Task: estimate the PBEsol result for the (100) surface of Fe7Si (space group I4/mmm) (5.9 Å film).
Answer: work function φ 5.0 eV

Q: What does mBEEF give for ordered In<sub>0.25</sub>Al<sub>0.125</sub>Ga<sub>0.625</sub>Sb<sub>0.25</sub>As<sub>0.75</sub> (space group Fmm2)?
A: The V/N is 26 Å3/atom.

Task: estimate the LDA result for a (001)-oriented RuBiO<sub>4</sub> surface (space group P2<sub>1</sub>/c) (thickness t = 11.0 Å).
Answer: calculated band gap 0.0 eV

Q: What does r²SCAN+rVV10 give for Pt on the Rh site (Pt<sub>Rh</sub>) in Li<sub>3</sub>RhH<sub>4</sub> (space group Cmcm) (1 of 8 replaced)?
A: The calculated widest band gap in the vicinity of the Fermi level is 0.444 eV and the calculated electronic gap between occupied and empty levels is 0.000 eV.

Task: estimate the HSE06 result for Mg on the Nb site (Mg<sub>Nb</sub>) in A15 triniobium germanide (16.7% Mg doping).
Answer: density of states within about 0.4 eV of the Fermi energy 0.508 states/eV per atom

Task: estimate the PBEsol result for ordered W<sub>0.6</sub>Mo<sub>0.4</sub>Ge<sub>0.4</sub>Si<sub>1.6</sub> (space group C2/m).
Answer: K<sub>0</sub> 219 GPa

Q: What does rev-vdW-DF2 give for PtTeCl<sub>2</sub> (space group P-1) (remark: doubtful: two programs disagree under rev-vdW-DF2)?
A: The hole eff. mass (directional harmonic avg.) is 1.276 m_0.

Task: estimate the HSE06 result for As on the Si site (As<sub>Si</sub>) (5-fold site) in Ba<sub>2</sub>Au<sub>4</sub>AgSi<sub>3</sub> (space group C222) (1 of 9 replaced).
Answer: density of states within about 0.4 eV of the Fermi energy 0.301 states/eV per atom

Task: estimate the r2SCAN result for a neutral vacant I site (Va<sub>I</sub>) (site 1 of 2) in KNa<sub>2</sub>YI<sub>6</sub> (space group R3) (30-atom simulation cell).
Answer: average displacement of first-nearest-neighbor atoms away from the defect site 0.465 angstrom and maximum displacement of a host atom from its unrelaxed position 2.544 angstrom

Task: estimate the HSE06 result for a (100)-oriented HfRuSi surface (space group Pnma) (thickness t = 15.9 Å).
Answer: work function φ 4.7 eV

Q: What does HSE12s give for a (100)-oriented YTe<sub>2</sub> surface (space group P4/nmm) (thickness t = 15.3 Å)?
A: The calculated band gap is 0.0 eV.

Task: estimate the PBEsol result for AlIn<sub>4</sub>NAs<sub>3</sub>Sb (space group Cm) (remark: doubtful: the cell and its end members may not have kept one structure).
Answer: mixing energy relative to Al<sub>5</sub>NAs<sub>3</sub>Sb and In<sub>5</sub>NAs<sub>3</sub>Sb in the Cm structure 27.32 meV/atom